Calculated properties

Compound & Space group & Case & Method & Remark & Result \\
\hline
hydrogen-terminated silicon (111) with one Si-H bond per top-layer atom & - & etch step (*Si)Si(OH)3 + H2O(g) + NH3(g) → *SiH + NH3(g) + Si(OH)4(g) (H2O breaking the last Si-Si back bond, with NH3 as the proton's relay; once the site has reacted with 2 H2O), 1.15 nm² cell & r²SCAN+rVV10 & may include the relief of strain in an etched pit & shift in the out-of-plane dipole per cell relative to the pre-step surface (positive toward vacuum, after reaction and loss of any volatile product) -0.15 e Å \\
intermediate in the aqueous cleavage of the Si-Si bond of Si(OH)F-Si on an edge of a ten-atom cage cut from silicon and capped with H, as on a (100) face (a cluster model of silicon) by water & - & 3 further explicit waters, in pure water, direct path with no adduct; at this point: with the bond broken and a new group on the center & B3LYP-D4/C-PCM & - & Si–Si_LG distance (LG: leaving group) 4.167 angstrom \\
CoSi$_{2}$ & Fm-3m & free-standing 2.97 nm thick (111) film, 29 atomic layers, both faces Si-terminated and cut 1.53 Å above the next Si layer & r²SCAN & this method missed its lab check on elements' work functions & electron work function 5.72 eV \\
amorphous InGaZnO4 (cooled at 270 K/ps) & - & In atom (neighbours O at 2.07, 2.10, 2.10, 2.16 and 2.44 Å; nearest metal In at 3.13 Å; 3.77 Å from the defect) at interstitial H (charge +1; as a hydroxyl; nearest metals Ga at 2.6 Å, Zn at 2.7 Å, In at 2.7 Å, In at 3.0 Å and In at 3.0 Å) & LAK ΔSCF on r²SCAN geometries & not checked against measurements; a learned potential made the glass; includes a lasting rearrangement of the glass; without the cell's charged background, about 0.2 eV higher per unit of positive charge & In 3d XPS binding energy shift vs. the mean over In atoms in the defect-free film 0.20 eV \\
gas-phase dissociative electron attachment e⁻ + HfCl3(NHtBu) → HfCl3⁻ + NHtBu & - & - & r²SCAN-D4//ωB97X-D3(BJ) & not checked against measurements & 0 K thermochemical limit for the reaction 3.26 eV \\
amorphous In-Ga-Zn oxide (In:Ga:Zn = 1:1:4) & - & O atom (bonded to 1 In and 3 Zn; 2.91 Å from the defect) at interstitial H (charge +1; as a hydroxyl; nearest metals Ga at 2.5 Å, Zn at 2.5 Å, Zn at 2.5 Å, Zn at 2.6 Å and Zn at 2.9 Å) & LAK on r²SCAN geometries & such values missed their lab check; a learned potential made the glass & ¹⁷O QCC (C_Q) 1.50 MHz \\
oxidation of the Si-Si bond in the silicon cluster model SiH(SiH$_{3}$)$_{2}$-SiH$_{3}$ by aqueous H$_{2}$O$_{2}$/NH$_{3}$ & - & 3 further explicit waters, etchant at 1 mol/L, its parts already together, multistep oxidation & ωB97M-V/C-PCM//B3LYP-D4 & this method missed its lab check & free energy of the pre-reaction complex with respect to the isolated reactants at 25 °C 35.8 kJ mol⁻¹; free energy of the Si–O bond-forming transition state TS1 relative to the isolated reactants at 25 °C 62.1 kJ mol⁻¹; ΔG (separated reactants → intermediate, bond uncleaved, T = 25 °C) 50.6 kJ mol⁻¹; relative Gibbs energy of TS2 at 25 °C (forming Si-O, breaking Si-Si and O-O, transferring H, separated reactants = 0) 94.0 kJ mol⁻¹; relative free energy of the product complex (PC) at 25 °C, with the sum of the isolated reactants set to zero -447.1 kJ mol⁻¹ \\
freestanding (001)-oriented tetragonal ZrO$_{2}$ (P42/nmc) thin film with a thickness of 6 cation layers & - & indexed on a 3.6 × 3.6 × 5.2 Å cell, with 1 × (O replaced by 2 Cl) on each face per 26 Å² cell & r²SCAN+rVV10 & not checked against measurements; it may have no barrier to the lower form; only metastable & (d_1,2 − d$_{bulk}$)/d$_{bulk}$ for cation planes numbered from the surface (mean over both sides of the slab) -3.0 %; (d_2,3 − d$_{bulk}$)/d$_{bulk}$ for cation planes numbered from the surface (mean over both sides of the slab) 0.2 %; (d_3,4 − d$_{bulk}$)/d$_{bulk}$ for cation planes numbered from the surface (mean over both sides of the slab) -0.6 % \\
bare (0001) face of cobalt & - & tetrakis(dimethylamido)hafnium adsorbed on a full inhibitor layer of aniline (bound by aniline → C6H6N* + ½ H2; 2.0 per nm²), 1.47 nm² cell, gas at 10 Pa & transition-state theory on r²SCAN+rVV10 & not checked against measurements; the inhibitors move aside, over an unknown barrier; with estimated vibrations & base-10 logarithm of the equilibrium fractional coverage of the intact adsorbate at 250 °C, without reactions -7.7 \\
gas-phase reaction ZrF → Zr + F & - & - & CCSD(T)//PBE0-D3(BJ) & not checked against measurements; a ground state's spin is unsure; spin-orbit coupling is treated only roughly & bond dissociation enthalpy at 298 K 616.4 kJ mol⁻¹ \\
a free-standing (001) film of 6 cation layers cut from polar orthorhombic (Pca21) Hf0.5Zr0.5O2 & - & polar axis c, Hf and Zr in alternate planes, with 1 × (O added as a peroxide) on each face per 26 Å² cell, faces named by its polarization as cut & one-shot HSE06 on r²SCAN+rVV10 orbitals and geometries & not checked against measurements & E$_{rel}$ of the parent crystal (reference: bulk monoclinic P21/c) 66.7 meV per cation \\
α-quartz SiO$_{2}$ & - & $\mathrm{F_{i}}$–$\mathrm{N_{O}}$ complex, charge 0, C1 symmetry, local vibrational mode: the only one, shared by the defect's N and F, in a phonon gap & PBEsol at r²SCAN's lattice & its lab check passed, but had no case like this & harm. freq. 981 cm^-1 \\
SiO$_{2}$/Si(110) stack & - & O atom (bonded to 2 Si at 1.64 to 1.66 Å with an angle of 130°; 2.5 Å from the defect's centre; 0.9 Å into the amorphous SiO2 from the interface) at interstitial H (charge +1; 1.2 Å into the Si from the interface) in a stack & PBEsol ΔSCF on HSE06 geometries & atoms' shifts narrowly missed their lab check; one small model of the interface; includes a wider rearrangement of the stack & E$_{B}$(O 1s, with defect) − E$_{B}$(O 1s, same atom without defect) 0.83 eV; O 1s chemical shift due to initial-state effects, relative to the same atom in the defect-free system 0.86 eV; final-state relaxation contribution to the O 1s BE shift vs. the same atom with no defect -0.03 eV \\
aqueous conversion of [Al(C2H5O7P2)(OH)(H2O)3]⁻ (octahedral, singlet, ligand bound by 2 phosphoryl O, protonated at alcohol O and phosphoryl O) to [Al(C2H5O7P2)(OH)(H2O)2]⁻ (trigonal bipyramidal, singlet, ligand bound by 2 phosphoryl O, protonated at alcohol O and phosphoryl O) & - & balanced by liquid water; ligand, in any protonation state: 1-hydroxyethane-1,1-diphosphonate & r²SCAN-D4/SMD//B3LYP-D4 with no outer waters & not checked against measurements & Gibbs energy change under standard-state conditions at 25 °C 7.2 kJ mol⁻¹ \\
Si$_{3}$Ge (space group P-4m2) in which As replaces 1.56% of the Ge atoms (1.9×10²⁰ cm⁻³) & - & ordered alloy, periodic array of neutral dopants, at the undoped r2SCAN lattice, no spin-orbit coupling & r²SCAN & the same calculation in HSE06 missed its lab check & m*$_{e}$,opt of the undoped host in the RBA at matched carrier density 0.450 m_0; unscreened plasma energy E$_{p}$ for an equal density of conduction electrons in the frozen band structure of the undoped crystal 0.759 eV \\
CHCHC adsorbed on Co/Si-terminated CoSi(100) & - & - & rev-vdW-DF2 & - & Bader net charge Q$_{ads}$ -1.93 e; adsorption-induced work function change at a coverage of one adsorbate per 1.17 nm² -0.25 eV; highest harmonic vibrational frequency of the adsorbate 3051 cm^-1 \\
CH$_{4}$ adsorbate on the Hf/N-terminated HfN(100) facet & - & - & rev-vdW-DF2 & this method missed its lab check; the program warned about an electronic state & surface binding energy of the adsorbate, E$_{b}$ (negative if bound) -0.21 eV \\
ScSi & Cmcm & $\mathrm{Sc_{i}}$ & r²SCAN + defect scattering theory & not checked against measurements; another form has nearly the same energy & Δρ$_{0}$,avg/c in the dilute limit 42.1 μΩ cm per at.%; specific residual resistivity along the a axis (dilute limit) 72.3 μΩ cm per at.%; b-axis residual resistivity per atomic percent in the dilute limit 42.9 μΩ cm per at.%; residual resistivity increase per at.% of defects along [001], dilute limit 11.1 μΩ cm per at.% \\
amorphous InGaZnO_x (In/Ga/Zn molar ratio 1/3/6) & - & H atom (of a hydroxyl; nearest O at 0.980 and 1.76 Å; its O has Zn at 1.93 Å (which has 4 O), Zn at 1.98 Å (4 O)) at interstitial H (charge -1; as a hydroxyl; nearest metals Zn at 2.4 Å, Zn at 2.5 Å, Zn at 2.6 Å, Ga at 2.6 Å and Zn at 3.0 Å) & LAK on r²SCAN geometries & such values missed their lab check, which had only other elements; a learned potential made the glass; metals trap two of the electrons, and in HSE06 such forms are almost never as stable as charge +1; includes a lasting rearrangement of the glass & quadrupolar coupling C_Q(²H) 0.241 MHz; EFG tensor asymmetry 0.07 \\
atomic Zn on Ni(111) & - & - & rev-vdW-DF2 & - & ΔE$_{ZPE}$,ads 0.02 eV; Bader net charge Q$_{ads}$ 0.24 e; adsorption-induced work function change at a coverage of one adsorbate per 0.85 nm² -0.50 eV; highest harmonic vibrational frequency of the adsorbate 166 cm^-1 \\
gas-phase reaction MoH2Cp2 + cyclo[OSiH2OSiH2OSiH2OSiH2] → MoH(OSiH2OSiH2OSiH2OSiH3)Cp2 & - & second reactant: a molecular model of a siloxane ring of four Si; surface modeled: silica & PW6B95-D3(BJ)//ωB97X-D3(BJ) & not checked against measurements; part of the path wasn't followed, so the barrier may be higher & enthalpic barrier at 298 K from infinitely separated reactants along the singlet reaction path 178.1 kJ mol⁻¹ \\
gaseous SiH(NEt2)2 & - & name: bis(diethylamido)hydridosilicon & ωB97X-D3(BJ) & - & zero-point vibrational energy 7.874 eV \\
the reaction SiCl4* → SiCl3* + Cl* on Mo(321) & - & - & optB88-vdW//rev-vdW-DF2 & not checked against measurements & ΔE$_{rxn}$ (species adsorbed separately) -2.28 eV \\
the midpoint of the slip by 1/3[1-100] on (0001) in a random hcp Ru0.75Re0.25 alloy & - & without segregation & r²SCAN & not checked against measurements & γ-surface energy 982 mJ/m² \\
gaseous InMeI2 & - & name: diiodo(methyl)indium & ωB97M-V//ωB97X-D3(BJ) & not checked against measurements & vertical ionization potential 9.24 eV; IP_ad 8.84 eV; adiabatic electron affinity E$_{ea}$ 1.76 eV \\
reaction NiCp(NO)* → Ni(Cp)* + NO* on Ni/Si-terminated NiSi(111) & - & - & harmonic transition-state theory on optB88-vdW//rev-vdW-DF2 & the same calculation in rev-vdW-DF2 missed its lab check on barriers & log10 of the forward rate coefficient in s⁻¹ at 200 °C 9.8; log10 of the forward rate coefficient in s⁻¹ at 300 °C 10.3; log10 of the forward rate coefficient in s⁻¹ at 400 °C 10.7; log₁₀(k_−1/s⁻¹), reverse step, per site with θ = 1 for each reacting adsorbate, T = 300 °C 2.3; log10 of the reaction probability per incident gas molecule at 300 °C 0.0 \\
[NbO(OH)3(H2O)2](aq) + H⁺(aq) + Cl⁻(aq) = [NbOCl(OH)2(H2O)2](aq) + H2O & - & - & LC-ωPBE-D3(BJ)/SMD//B3LYP-D4 with no outer waters and a literature proton hydration energy & not checked against measurements, and ωB97M-V/SMD's mean absolute error on binding constants is 8.1 log units & log10 equilibrium constant (25 °C) 10.1 \\
perovskite cell of 4 SrTiO$_{3}$ units with co-substitution of 1 Sr by La and 1 Ti by Al & - & lowest arrangement found, (110) film at -2% biaxial strain, space group Pm & r²SCAN+rVV10 & not checked against measurements; for one orientation of the dopants; its symmetry isn't settled & La-site ECoN 10.9; maximum lanthanum offset with respect to its site in the ideal structure 0.07 angstrom; avg. bond distance for Ti 1.930 angstrom; length of the shortest bond to any titanium atom 1.888 angstrom; Ti-site ECoN 6; maximum titanium offset with respect to its site in the ideal structure 0.03 angstrom \\
tetragonal (P4mm) KNbO$_{3}$(001) sandwiched between short-circuited Ag(001) electrodes & - & 17 cation planes thick, ending in KO, fcc Ag strained to fit the film, abrupt single-domain model, at the interface that the polarization points away from & r²SCAN+rVV10 & not checked against measurements & interfacial separation (outermost film cations to first electrode plane) 2.63 angstrom; electrode rumpling (first atomic layer) 0.51 angstrom; area-normalized Bader charge of the adjacent half-electrode 1.76 e/nm²; average Bader charge of the film's outermost O atoms -1.17 e; furthest extent of the film's oxygen beyond its last cation layer towards the electrode 0.26 angstrom \\
gas-phase ion-pair formation e⁻ + Nb(NtBu)Cl → Nb(NtBu)⁺ + Cl⁻ + e⁻ & - & - & ωB97M-V//ωB97X-D3(BJ) & not checked against measurements & 0 K thermochemical limit for the reaction 7.47 eV \\
Al/Ta co-doped tetragonal ZrO$_{2}$ (P42/nmc) with 6.25% Al and 6.25% Ta on the cation sites & - & clamped to the polar phase's (001) plane at -2% biaxial strain, in its own lowest orientation, one quasi-random Zr28Al2Ta2O64 cell & r²SCAN & not checked against measurements; the tetragonal cell is distorted, and is tetragonal only on average & mean high-frequency relative permittivity 5.00 \\
wurtzite AlN & P63mc & interstitial C & r²SCAN with HSE06 band edges & a lower state may be missing & no-phonon line energy for hole trapping by the defect in charge state 0 2.87 eV; Franck-Condon shift d$_{FC}$ for capture of a hole by a center of charge 0 1.15 eV; average phonon energy ⟨ħω⟩ for hole trapping at a defect of charge 0 95 meV; lower-bound estimate of the Huang–Rhys parameter S for hole trapping in charge state 0 12.1; classical hole capture barrier from the configuration coordinate diagram (initial charge 0) 0.64 eV; emission bandwidth at room temperature for hole capture by a center of charge 0 0.80 eV \\